Computed values

r²SCAN+SOC predicts that Y2Au2Zn2Hg in C2/m has a D(E) averaged from about 0.4 eV below to about 0.4 eV above EF of 0.487 states/eV per atom.